Simulation summary

Sn₄CuNiCa₂ [Amm2] was studied in r2SCAN, where its ΔEf equals -0.44 eV atom⁻¹.

HfZrTi6Mn4 [I4/mmm] was studied in LDA (remark: doubtful: it includes the strain energy of another functional's geometry), where its ΔEf equals -0.16 eV atom⁻¹.

Within LDA, Cs2PtF4Cl2 [I4/mmm] (remark: doubtful: it includes the strain energy of another functional's geometry) is found to have a ΔEf of -2.05 eV atom⁻¹.

Within r2SCAN, CdPb₂SeTe₂ [C2/m] is found to have a ΔEf of -0.52 eV atom⁻¹.

IrMn₂Sc₃Ge₃ [Amm2] was studied in N12, where its ΔEf equals -0.79 eV atom⁻¹.

Within r2SCAN+SOC, SnAgBaNaSe₄ [I4̄] is found to have a ΔEf of -1.10 eV atom⁻¹.

InMg₂Ba₆ [Fmmm] was studied in PET-MAD-S 1.6 (machine-learned potential), where its ΔEf equals -0.17 eV atom⁻¹.

Within r2SCAN, InRu₂Ta [Fm3̄m] is found to have a ΔEf of -0.42 eV atom⁻¹.